Computed values

We ran HISS on a Si dangling bond (backed by two Si and one Ge, a model of the Pb1 centre) with added O near the interface of SiO<sub>2</sub> on Si<sub>0.75</sub>Ge<sub>0.25</sub>(001) with the in-plane lattice parameter of the Si<sub>0.75</sub>Ge<sub>0.25</sub> fixed to that of Si (1.0 Å from interface 1 on the Si<sub>0.75</sub>Ge<sub>0.25</sub> side) (remark: one site in one model; shallow levels aren't counted; a lower structure may be missing; the passivant also bonds to other atoms; its rebonding leaves an atom further out short of a bond; its depth differs with its charge) and found that its stable charge state at the VBM of Si<sub>0.75</sub>Ge<sub>0.25</sub> is 1 e and its stable charge state for the Fermi level at the Si<sub>0.75</sub>Ge<sub>0.25</sub> conduction band minimum is -1 e.